At the r²SCAN shifted to the HSE06 gap level, Mg3Si6As8 in P4_332 shows a n(0) of 3.01, a high-frequency dielectric constant of 9.05, an index of refraction at 589 nm of 3.44, an energy at which direct absorption first reaches 1 per micrometre of 2.37 eV, a calculated absorption onset relative to the band gap of 0.01 eV and an energy at which direct absorption first reaches 10 per micrometre of 2.57 eV.